Simulation summary

1. TaTiS₂Se₂ in C2/m, two-dimensional structure, thickness of 2 layers: LDA work function Φ 5.37 eV
2. epsilon-TaN in P6̄2m: PBE E_f -1.19 eV/atom [experiment: TaN (phase not stated): formation enthalpy -252.3 kJ/mol (298 K)]
3. MgZnF4 in Cmmm, neutral Mg vacancy, under -2% of biaxial strain in the (001) plane ({001} on the underlying tetragonal axes), 24-atom cell, from the pure elements: PBE+D3 (remark: doubtful) E_f 12.32 eV
4. InGaAl2P4 in P3m1, neutral Li interstitial, 32-atom cell: PBE computed widest DOS gap near the Fermi level EF 1.399 eV, computed E_gap (HOMO-LUMO) 0.000 eV
5. K2S3 in Cmc21, (100) surface, 10.7 Å film: PBEsol computed direct gap Eg,dir 1.423 eV
6. NiFe in Cccm, (001)-oriented surface, t_film = 3.7 Å: PBE work function Φ 4.15 eV
7. In₃AsP₂ in P4mm, (110)-oriented surface, t_film = 5.6 Å: PBE (remark: doubtful) DOS at EF 0.336 states/eV per atom
8. GeSi4C4Sn in P3m1, neutral Si vacancy (site 1 of 4), 30-atom cell: PBE density of states N(E) averaged over approximately EF ± 0.4 eV 0.088 states/eV per atom
9. HfZr2CN2 in P3m1, P substituting for N (next to 3 Hf and 3 Zr), 1 in 8: PBEsol energy of substitution 3.13 eV
10. Ta2AsP in Imm2, (010) surface, 8.5 Å film: PBE density of states N(E) averaged over approximately EF ± 0.2 eV 0.673 states/eV per atom
11. LiZnPS₄ in I4̄, Ge-for-P substitution, substituted fraction x = 1/5: r2SCAN total magnetic moment per cell 0.928 μ_B, largest local magnetic moment (spin contribution) 0.085 μ_B
12. TaMoC₂ in P6̄m2, (112̄0)-oriented surface, t_film = 7.4 Å: PBEsol density of states N(E) averaged over approximately EF ± 0.2 eV 0.602 states/eV per atom
13. TaPtSe₄ in P3̄m1: r2SCAN density of states N(E) averaged over approximately EF ± 0.4 eV 0.303 states/eV per atom
14. Ge₂Si₅C in Pmm2, neutral C vacancy, 32-atom supercell, elemental reference states: PBEsol E_f 0.62 eV
15. W₃MoS₄Te₄ in P3m1, neutral W vacancy (site 2 of 3), 36-atom supercell, elemental reference states: PBE+D3(BJ) E_f 3.53 eV
16. AuSn₄ in Ccce, (110)-oriented surface, t_film = 5.7 Å: LDA mean NN distance 2.736 Å, slab thickness between the outermost nuclei 4.604 Å, min. internuclear distance 2.716 Å
17. InAlN2 in P3m1: LDA a-axis lattice constant 3.283 Å, length of lattice vector c 5.412 Å, volumetric mass density 5.582 g/cm^3, mean NN distance 1.940 Å, min. internuclear distance 1.855 Å
18. corundum-type In₂O₃, (0001)-oriented surface, t_film = 9.7 Å: r2SCAN+D4 ionization potential 6.78 eV [experiment: In2O3 (Ia-3): ionisation energy 8.15 eV]
19. rock-salt PbTe, (110)-oriented surface, t_film = 9.3 Å: PBE computed direct gap Eg,dir 1.038 eV [experiment: bulk PbTe (rocksalt, Fm-3m): smallest direct gap 0.32 eV (300 K, direct)]
20. Ge₂SeTe in Cm, neutral Se antisite on the Te site (site 1 of 3), 36-atom supercell, elemental reference states: optB88-vdW (remark: doubtful: it includes the strain energy of another functional's geometry) E_f -0.40 eV
21. In3AsSb2 in P3m1: PET-MAD-S 1.6 (machine-learned potential) cell volume per atom 32.7 A^3/atom
22. BaPbSO₆ in F4̄3m, (110)-oriented surface, t_film = 8.8 Å: optB86b-vdW (remark: doubtful: it includes the strain energy of another functional's geometry) surface energy σ 0.62 J/m2
23. ThCr2Si2-type BaCo₂As₂, Zn-for-Co substitution, with 10% zinc: PBE a-axis lattice constant 4.001 Å, length of lattice vector c 12.60 Å, ⟨dNN⟩ (dopant site, 4-fold coordination) 2.479 Å, relative change in volume per atom 1.570 %
24. CdZn5O6 in Pmm2, Ni substituting for Zn (site 1 of 3), 1 in 10: vdW-DF-cx computed E_gap (HOMO-LUMO) 0.000 eV
25. Pt₂SSe₂Te, two-dimensional structure: PBE+D3(BJ) (remark: doubtful) electron affinity (EA) 4.84 eV
26. ZrSnS4 in Imma: LDA (remark: doubtful: the gap is so narrow that the bands may be inverted) me* 0.52 m0
27. Ga2SeS in P3m1, sheet, 2 layers: PBE+D3(BJ) (remark: doubtful) ionization potential 5.44 eV
28. SnSi₇C₈ in F4̄3m: MACE-MPA-0 (machine-learned potential) G_VRH 137.2 GPa, polycrystalline Young's modulus (Hill) 334.7 GPa, second-order elastic constant C11 312.2 GPa, second-order elastic constant C12 142.7 GPa, second-order elastic constant C44 189.4 GPa, ω_max(Γ) of the simulation cell 829.3 cm-1
29. fcc Cu, (110)-oriented surface, t_film = 18.9 Å: LDA (remark: doubtful: it includes the strain energy of another functional's geometry) surface energy σ 2.11 J/m2 [experiment: Cu (Fm-3m): mean surface energy 1.725 J/m² (crystal-vapour)]
30. RuCuAl₄ in P4/nmm, (100)-oriented surface, t_film = 4.1 Å: PET-OMat-S (machine-learned potential) surface energy σ 1.27 J/m2
31. In₂Ga₂AlAs₅ in Cm, neutral Al antisite on the Ga site (site 2 of 2), 30-atom supercell, elemental reference states: r2SCAN E_f -0.36 eV
32. Ga₂S₃ in R3̄c, (112̄0)-oriented surface, t_film = 9.3 Å: HSE06@PBE ionization potential 6.93 eV